Simulation summary

Task: estimate the TPSS result for Ba2Bi2O2Te2S (C2/m) (remark: doubtful: it includes the strain energy of another functional's geometry).
Answer: ΔH_mix relative to Ba2Bi2O2S3 (C2/m) and Ba2Bi2O2Te3 (C2/m) -16.03 meV per atom